* LaRuIrP₂ (P4/nmm), 99Ru Mössbauer spectrum: r²SCAN isomer shift against Ru metal (Ru) -0.48 mm/s, quadrupole coupling (Ru) 0.01 mm/s, field gradient Vzz (Ru) 0.188 ×10²¹ V/m², field gradient's asymmetry (Ru) 0.00
* RuBr₂Cl₂ (Cmmm), 99Ru Mössbauer spectrum: r2SCAN+rVV10 isomer shift against Ru metal (Ru) -0.41 mm/s, quadrupole coupling (Ru) 0.39 mm/s, field gradient Vzz (Ru) 4.98 ×10²¹ V/m², field gradient's asymmetry (Ru) 0.39
* BaCaRu2Si2 (P4mm), 99Ru Mössbauer spectrum: r²SCAN isomer shift against Ru metal (Ru) -0.33 mm/s, quadrupole coupling (Ru) 0.73 mm/s, field gradient Vzz (Ru) 9.45 ×10²¹ V/m², field gradient's asymmetry (Ru) 0.11
* La₂Ru₂Ga₃ (P-1), 99Ru Mössbauer spectrum: r²SCAN isomer shift against Ru metal (Ru) -0.27 mm/s, quadrupole coupling (Ru) 1.07 mm/s, field gradient Vzz (Ru) 13.8 ×10²¹ V/m², field gradient's asymmetry (Ru) 0.59